When SnZrMoS$_{6}$ in No. 156 is calculated with HSEsol+SOC, the calculated E$_{g}$ is 0.0 eV.

When Co3GeSi in Cmcm (no spin) is calculated with PBEsol, the calculated E$_{g}$ is 0.0 eV.

We ran HSE03 on AgInTeSe in No. 5 and found that its calculated E$_{g}$ is 0.8 eV.

When Mo4Fe in I4/m is calculated with r2SCAN, the calculated E$_{g}$ is 0.0 eV.